Computed values

- Ga_W in free-standing monolayer 2H-WSe2: rev-vdW-DF2 (remark: not checked against measurements) formation energy when neutral (from solid Ga and bcc W) 3.71 eV
- single O adatom on 4% biaxially tensile-strained freestanding monolayer 2H-WS2: r2SCAN+rVV10 (remark: not checked against measurements) defect formation energy in the neutral charge state, with the chemical potential set by O2 gas -0.52 eV
- Ru_S in free-standing monolayer 2H-MoS2: r2SCAN+rVV10 (remark: a lower bound, as the guest's own compounds aren't counted; not checked against measurements) E_form (neutral, Mo-rich, hcp Ru reservoir) 3.39 eV, E_form (neutral, S-rich, hcp Ru reservoir) 4.77 eV